Compound & Symmetry & Case & Method & Result \\
\hline
ScAuS$_{2}$ & R$\bar{3}$m & - & PET-OMAD-S (machine-learned potential) & bulk modulus 66 GPa \\
ZnCuAs & P6$_{3}$mc & under biaxial strain of +0.8% in the (11$\bar{2}$0) plane & DFT-PBEsol & density of states within about 0.2 eV of the Fermi level 0.106 states/eV per atom; energy relative to the unstrained cell 0.710 meV/atom; mean in-plane stress, positive in tension 0.817 GPa \\
InSe$_{3}$ & P1 & - & r2SCAN+D3(BJ) & mean electron effective mass 0.30 m_e \\
GdNaSe$_{2}$ & R$\bar{3}$m & (0001) biaxial strain, ε$_{∥}$ = -2.4%, ε$_{⊥}$ = 0 & PBEsol0 & calculated band gap 2.67 eV \\